First-principles data

r²SCAN run on Cu2ZnGe in Fm-3m finished: enthalpy of formation = 0.13 eV per atom
r²SCAN+rVV10 run on NaBiSe2 in P41212 finished: incompressibility = 30 GPa
r²SCAN run on calcium gallium nitride (CaGa3N3) in R3m, no. 160 finished: incompressibility = 147 GPa
r²SCAN+rVV10 run on HgCdZn in P3m1 finished: density ρ = 10.56 g/cm³, E_hull (compound itself excluded from the hull) = 93 meV/atom, cohesion energy = 1.17 eV per atom, N(EF) = 0.31 per eV per atom
r²SCAN with the gap of HSE06, with independent particles run on BaZn3GeN4 in Cm finished: Im(ñ) of the film at 193 nm = 1.29, real part of the film's complex refractive index at 193 nm = 2.59
r²SCAN run on Ba-Co-Al compound BaCo2Al9 in P6/mmm, no. 191, (11-20) face, ISPIN = 1 finished: work function Φ = 4.00 eV
HSE run on Gd2AsO2 in Cmce, no. 64 finished: calculated Eg (direct) = 1.65 eV
Boltzmann equation in the hybrid HSE06 run on platinum iridium sulfide (Pt3IrS8) in P2/m, no. 10, temperature: 300 finished: HSE06-BTE ⟨κl⟩ at 300 K = 41.82 W/m·K, min. principal κL (300 K, BTE, HSE06) = 4.17 W/m·K, lattice thermal conductivity anisotropy ratio κ_max/κ_min at 300 K (BTE, HSE06) = 21.47, average fractional linewidth Γ/ω at T = 300 K from the HSE06 phonon BTE = 0.28 %, relative coherence contribution to the lattice thermal conductivity at 300 K (BTE, HSE06) = 0.43 %
G0W0 from r²SCAN run on barium niobium oxide (Ba2Nb3O9) in P-3m1, no. 164 finished: Fermi-level band narrowing in r2SCAN-based single-shot GW = 5 %, G0W0 occupied bandwidth (r2SCAN starting point) = 0.48 eV, G_0W_0(r²SCAN) QP spectral weight Z at the Fermi energy = 0.63
HSE run on Na4Li12In4GeTe12 in I23, no. 197 finished: volume = 25.9 A^3/atom
r²SCAN run on K2Ca6Si4O15 in P2/c, no. 13 finished: shear elastic modulus = 60 GPa, E = 149 GPa
r²SCAN+U run on SrCu2Ge2O7 in Pnma finished: incompressibility = 85 GPa
r²SCAN run on Tl3Au5S4 in R-3m finished: calculated Eg = 0.71 eV
a fit to the RPA's screening (on r²SCAN's bands) run on Fr2GeO3 in C2/m, no. 12 finished: inverse screening radius = 1.29 Å⁻¹
r²SCAN+U run on bismuth manganese oxide (BiMnO3) in R3, no. 146 finished: largest atomic magnetic moment = 3.83 μB, μ0M = 0.75 T, magnitude of the spin polarization at the Fermi level = 100 %, energy change from FM to the most stable non-FM ordering = 87.4 meV per magnetic atom [measured: BiMnO3 (monoclinic perovskite, C2): ordered moment 3.2 μB (for Mn, 20 K, neutron powder diffraction); BiMnO3 (perovskite): saturation moment per atom 0.72 μB]
the RPA on formation and cohesion (on r²SCAN's orbitals) run on Rb-Ag-Au compound RbAg3Au2 in P6/mmm, no. 191 finished: E_f (RPA) = -0.07 eV per atom
HSE run on monazite-type CaSO4 finished: calculated Eg = 7.87 eV
r²SCAN+rVV10 run on CaNiCo2O6 in R-3 finished: calculated Eg = 1.07 eV
r²SCAN run on scandium platinum arsenide (ScPtAs) in F-43m, no. 216, (100) face finished: work function Φ = 4.09 eV
r²SCAN run on calcium magnesium nitride (CaMg2N2) in P-3m1, no. 164, temperature: 300, grain: 20 finished: largest eigenvalue of κ_lat (r2SCAN, phonon BTE, T = 300 K) = 16.74 W/m·K, κL (avg., isotopically pure, 300 K, r2SCAN-BTE) = 16.03 W/m·K, relative weight of four-phonon processes in the scattering of heat-conducting phonons at 300 K (r2SCAN Boltzmann transport) = 6.2 %, κ-weighted median phonon MFP (r2SCAN, BTE, 300 K) = 27.2 nm, κ_lat along the a axis at 300 K from the phonon Boltzmann equation in r2SCAN = 16.74 W/m·K, b-axis κl at T = 300 K obtained by solving the BTE with the r²SCAN functional = 16.74 W/m·K
isotropic Eliashberg theory in r²SCAN run on scandium aluminum carbide (ScAl2C2) in P-3m1, no. 164, spin-orbit: if heavy finished: Tc (iso. Eliashberg, r2SCAN, incl. any SOC correction) = 0.3 K
Boltzmann equation in r²SCAN run on BeGeN2 in P-4m2, no. 115, temperature: 300 finished: r2SCAN BTE lattice thermal conductivity at 300 K, averaged over x, y and z = 116.23 W/m·K, lattice thermal conductivity along the least conductive direction at 300 K (r2SCAN) = 67.0 W/m·K, max/min LTC anisotropy at 300 K (DFT-r2SCAN + BTE) = 2.09, mean ratio of phonon line width to phonon frequency at 300 K (DFT-BTE, r2SCAN) = 0.22 %, relative coherence contribution to the lattice thermal conductivity at 300 K (BTE, r2SCAN) = 0.06 %
r²SCAN run on NiGe2O6 in P4_2/mnm, no. 136, temperature: 300 finished: lattice contribution to the c-axis thermal conductivity at 300 K from Boltzmann transport theory at the r2SCAN level = 43.89 W/m·K
GGA-PBEsol run on lithium rhodium arsenide (Li2RhAs) in F-43m, no. 216 finished: density ρ = 6.24 g/cm³, N(EF) = 0.49 per eV per atom